Computed values

[DFT-r2SCAN] BBiCrPTe6 (P1) (remark: the magnetic order is undecided): largest atomic magnetic moment = 3.11 Bohr magnetons, μ0M = 0.11 T, energy of the lowest non-ferromagnetic order relative to the ferromagnetic state = 0.0 meV per magnetic atom
[DFT-HSE06] Cu4Fe2O5 (C2): largest atomic magnetic moment = 3.67 Bohr magnetons, μ0M = 0.00 T, energy of the lowest non-ferromagnetic order relative to the ferromagnetic state = -280 meV per magnetic atom
[DFT-r2SCAN] Au2TiSi (Pnma): crystallographic density Dx = 11.69 g/cc, ΔE vs. competing phases = 150 meV/atom, E_coh = 4.30 eV/atom, Fermi-level density of states = 0.36 per eV per atom
[DFT-r2SCAN] B3Cr2La2 (C2/m): crystallographic density Dx = 5.56 g/cc, ΔE vs. competing phases = 95 meV/atom, Fermi-level density of states = 0.58 per eV per atom
[r2SCAN+U] ludwigite-type BMnNi2O5: ΔHf = -1.90 eV/atom
[DFT-HSE06] BaNS4V3 (P21): calculated Eg^dir = 1.03 eV, crystallographic density Dx = 3.80 g/cc
[DFT-HSE06] CsFeMoO5 (P21): ΔHf = -1.96 eV/atom
[DFT-r2SCAN] boron subarsenide (B6As) (Pmna): ΔHf = -0.04 eV/atom
[r2SCAN+U+rVV10] iron(III) oxide-hydroxide (FeO(OH)) (Cm): magnetic moment = 0.00 μB per atom
[DFT-r2SCAN] O8V7 (I-42m): magnetic moment = 0.00 μB per atom
[DFT-r2SCAN] CN4Ta5(20-21) slab (P-6m2): surface energy = 3.03 J/m^2
[PET-OMat, harmonic, on a structure that the potential relaxed and DFT didn't] Ca2CuMo (Immm): lowest zone-center optical phonon frequency (MLIP, imaginary shown as negative) = 6 cm-1, highest Γ-point phonon frequency without LO-TO splitting (machine-learning potential) = 278 cm-1, minimum phonon frequency over cell-doubling q-points with a machine-learned interatomic potential (negative values denote imaginary frequencies) = -69 cm-1, most negative phonon frequency (MLIP, 0 if no imaginary modes) = -69 cm-1, maximum phonon frequency (machine-learning potential) = 278 cm-1
[DFT-r2SCAN] InN3NdV (P21/c): ΔHf = -1.04 eV/atom
[r2SCAN+U] BeCu4O5 (I-4m2) (remark: not an altermagnet): spin polarisation of the current along its most favourable direction = 0.00 %, max. AM spin splitting = 0.00 eV, average AM spin splitting = 0.000 eV
[the RPA on the volume (on r2SCAN's orbitals)] AgCsI2 (I4/mcm): volume in the random-phase approximation = 38.61 Å3/atom
[DFT-r2SCAN] K3NaNp2O6 (C2/m): crystallographic density Dx = 5.92 g/cc, E_coh = 5.10 eV/atom
[r2SCAN+rVV10] OPb4Se3 (Pm-3m): bulk modulus = 58 GPa
[DFT-r2SCAN] Ba2Sn (Pnma): elastic shear modulus = 11 GPa, Young's modulus = 29 GPa
[DFT-r2SCAN] Ba3O7V2 (P21/m): elastic shear modulus = 47 GPa, Young's modulus = 119 GPa
[r2SCAN+rVV10] B2CO6Sb (P21/c): ΔHf = -1.85 eV/atom
[r2SCAN+rVV10] NaScTe2 (P63/mmc): volume per atom = 28.9 Å3/atom
[r2SCAN+U] B2Fe3LiMg2O10(110) slab (Pbam) (remark: may be polar): surface energy = 1.82 J/m^2
[DFT-r2SCAN] InNb3O6 (Immm): ΔHf = -2.39 eV/atom
[DFT-r2SCAN] rock salt zirconium(III) nitride (Fm-3m): crystallographic density Dx = 7.25 g/cc, E_coh = 7.18 eV/atom, Fermi-level density of states = 0.325 per eV per atom [expt.: density = 7.32 g/cm³ (theoretical density), cohesive energy = 7.48 eV per atom (NaCl type)]